At the RPBE level, Mg on Cu's site in θ-CuAl2 (I4/mcm) (remark: not checked against measurements) shows a lowest principal value of the force dipole tensor (positive when it dilates the crystal) of 7.2 eV, a middle principal value of the elastic dipole tensor Pij (positive = expands the crystal) of 7.2 eV and an elastic dipole tensor, max. principal value (> 0 for expansion) of 8.6 eV.

According to r2SCAN+rVV10, Ir(111), with a quarter layer of O in fcc hollows (2×2), after adsorbing 3.9 Cl per nm² (lateral cell area of 1.02 nm²) (remark: from a provisional projection) has an average back-bond ICOHP to Ir before surface modification (bonds that stay intact, surface Ir that receives 1 added Cl) of -1.48 eV and a back-bond strength as mean ICOHP after modification, intact Ir–Ir bonds of surface Ir bonded to 1 added Cl of -1.42 eV.

According to PBE0-D3(BJ), gaseous Ge(tfac)2 (tfac: trifluoroacetylacetonato) has an electric dipole moment of 0.69 D, a highest occupied molecular orbital eigenvalue, ε_HOMO of -7.40 eV, a theoretical E_gap (HOMO-LUMO) of 5.26 eV, a zero-point vibrational correction of 471.2 kJ mol⁻¹, a standard absolute molar entropy, 298 K of 645 J/(mol K) and a harmonic IR peak position of the most intense band of 1693 cm⁻¹.

At the r2SCAN+rVV10 level, initially bare Pt(111), after adsorbing 1.2 H per nm² (0.80 nm² cell) (remark: r2SCAN+rVV10's magnetism here may be an artefact) shows a broken backbonds per supercell of 0.0.

At the r2SCAN level, the bcc W(110) / 7 atomic planes of N-terminated rock-salt TiN(111) / hcp Ru(0001) junction (listed from the bottom up, matched at 10:9:12 surface cells, strained by up to 3.1%, each crystal's close-packed rows turned from the last one's by 0° then 29°) (remark: an idealized interface) shows a net Bader charge per unit area of the lower W of 10.4 e/nm², an areal Bader charge density of the TiN of -15.3 e/nm² and a Bader charge per area on the upper Ru (positive = electron loss) of 5.0 e/nm².

At the r2SCAN+rVV10//rev-vdW-DF2 level, the Al(CH3CH(CH2)CH3)Br fragment adsorbed on the aluminum-terminated (110) surface of Al3Ti (remark: the same calculation in rev-vdW-DF2 missed its lab check) shows a reaction energy to form it from solid aluminum and gaseous HBr, CH4 and H2 of 0.27 eV.

According to PBEsol on r2SCAN geometries, the coherent twin boundary on (10-11) in Ru (P63/mmc) (remark: not checked against measurements) has a fault energy per unit area of 617 mJ/m².

At the a collision-limit estimate on r2SCAN-D4//PBE0-D3(BJ) level, the gas-phase reaction GeH2(CO) → GeH2 + CO (remark: not checked against measurements) shows an upper bound on log10(k∞/s⁻¹) at 200 °C of 4.8, an upper bound on log10(k∞/s⁻¹) at 300 °C of 6.8 and an upper bound on log10(k∞/s⁻¹) at 400 °C of 8.2.

At the r2SCAN with HSE06 band edges + a polaron self-interaction correction level, Er on Hf's site in HfZrO4 (Cmmm) (in the growth that favours it most, with chemical potentials relative to the elements of -8.1 eV for Er and -9.21 eV for Hf) (remark: the host itself is unstable; the chemical potentials are unsure; the guest's 4f shell is frozen; not checked against measurements) shows a formation energy in the 0 charge state with the Fermi level at the valence band maximum of 1.92 eV.

According to transition-state theory with Eckart tunneling on r2SCAN-D4//ωB97X-D3(BJ), the gas-phase reaction Si(OCH3)3(CH2CH2CH3) + SiF(OSiH3)3 → SiF(OCH3)2(CH2CH2CH3) + Si(OCH3)(OSiH3)3 (second reactant: a molecular model of a fluoride; surface modeled: silica) (remark: not checked against measurements; part of the path wasn't followed, so the barrier may be higher) has a decadic logarithm of the reaction rate constant in cm³ per molecule per second at 100 °C in the high-pressure limit of -26.9, a decadic logarithm of the reaction rate constant in cm³ per molecule per second at 200 °C in the high-pressure limit of -25.0, a decadic logarithm of the reaction rate constant in cm³ per molecule per second at 300 °C in the high-pressure limit of -23.7 and a decadic logarithm of the reaction rate constant in cm³ per molecule per second at 400 °C in the high-pressure limit of -22.7.

According to r2SCAN, an O atom (bonded to 1 In and 2 Ga; 1.90 Å from the defect) at an O vacancy holding two H (charge +2; as one H on metal and a hydroxyl; the missing O was bonded to 2 In and 1 Ga; nearest metals Ga at 1.9 Å, In at 2.3 Å, In at 2.3 Å, Ga at 3.6 Å and In at 3.7 Å) in a-InGaO (In:Ga = 1:1) (remark: such values missed their lab check; a learned potential made the glass) has an electric quadrupole coupling constant C_Q of the O-17 nucleus of 4.79 MHz and an electric field gradient asymmetry parameter of 0.35.

At the HISS level, Rh_Al in corundum (alumina) (spin state with total moment 2 μB for defect charge +2 and 1 μB for defect charge +1) (remark: this method missed its lab check) shows a (+2/+1) level relative to the valence band maximum of 0.54 eV and a (+2/+1) level's depth below the conduction band minimum of 8.90 eV.

According to HSE06 ΔSCF on r2SCAN geometries, an O atom (neighbours Ga at 1.86 Å (which has 4 O), Ga at 1.90 Å (4 O), In at 2.10 Å (5 O); 2.21 Å from the defect) at an O vacancy holding one H (charge +1; as H on metal; the missing O was bonded to 3 Ga; nearest metals Ga at 1.9 Å, Ga at 2.1 Å, Ga at 2.3 Å, In at 3.0 Å and Ga at 3.4 Å) in amorphous In-Ga oxide (In:Ga = 1:5) (remark: not checked against measurements; a learned potential made the glass; without the cell's charged background, about 0.2 eV higher per unit of positive charge) has an EB(O 1s) − ⟨EB(O 1s, defect-free film)⟩ of 0.65 eV.

At the HSE06 ΔSCF on r2SCAN geometries level, Nb on Si's site in diamond cubic Si (Fd-3m) (charge +1, atom: Si with 3 Si at 2.42 Å and 1 Nb at 2.77 Å, 2.8 Å from the defect) (remark: such values missed their lab check; one k-point can split like atoms by about 0.3 eV; the frozen core may make Si's shifts 10 to 20% too large) shows an EB(Si 2p) − EB(Si 2p, perfect crystal) of 0.28 eV.

According to HSE06, Sr on Ti's site in rhombohedral BaTiO3 (R3m) has a shortest Sr–O bond length, q = -1 of 2.29 Å, a Sr dopant offset from the lattice site at q = -1 of 0.10 Å, a shortest Sr–O bond length, q = -2 of 2.28 Å and a Sr dopant offset from the lattice site at q = -2 of 0.13 Å.

According to r2SCAN, S_O in α-tellurium dioxide (P41212) has a shortest S–O bond length, q = +4 of 1.56 Å, a S dopant offset from the lattice site at q = +4 of 1.04 Å, a shortest S–Te bond length, q = 0 of 2.34 Å, a S dopant offset from the lattice site at q = 0 of 0.41 Å, a shortest S–Te bond length, q = -2 of 2.36 Å and a S dopant offset from the lattice site at q = -2 of 0.36 Å.